Calculations on a surface As atom (bonded to 3 Ga, and to Ta of the adsorbate; 0.1 Å below the adsorbate-free surface's top heavy atom) beside intact adsorbed Ta(NMe2)5 on bare GaAs(110) (coverage 0.74 per nm²) with PBEsol ΔSCF on r²SCAN+rVV10 geometries (remark: its lab check passed, but had no case like this) yield a core-level As 3d5/2 binding-energy shift (relative to the substrate's own line) of -0.28 eV.